{"compound": "TiCrC", "space_group": "P3m1", "system": "on the lattice of TiWC", "method": "PBE", "net spin moment [μB/atom]": 0.3}